Computed values

With HSE, we obtain for the N_O–Zr_Hf center in m-HfO2 (charge +2, spin 1/2, on the O site with 3 Hf at a mean 2.08 Å, about C1 symmetry, nucleus: Hf with 7 O at 2.03 to 2.26 Å, 3.1 Å from the atom with the most spin) an atomic spin population (Voronoi partitioning) of 0.010 electrons, a spin-up minus spin-down s occupation in the atom's PAW sphere of 0.001 electrons, a p-projected spin magnetization within the atom's PAW sphere of 0.001 electrons and an atomic d spin population ρ_d (PAW sphere) of 0.007 electrons.